{"formula": "SnSi₆C₇", "sg": "R3m, No. 160", "case": "under uniaxial strain of +3% in the [112̄0] direction", "xc": "PET-MAD-S 1.6 (machine-learned potential)", "average volume per atom [Å³/atom]": 11.4}
{"formula": "CdZn₂S₂Se", "sg": "Imm2, No. 44", "xc": "HSE06@PBE", "calculated E_g (direct) [eV]": 2.211}
{"formula": "TlSbO₂", "sg": "P4mm, No. 99", "xc": "PBE+D3(BJ)", "static ε_r": 19.0}
{"formula": "hcp nickel", "sg": "P6₃/mmc, No. 194", "case": "under uniaxial strain of +0.8% in the [11̄00] direction", "xc": "MEAM (force field)", "remark": "without LO-TO splitting", "top zone-centre optical mode [cm^-1]": 308}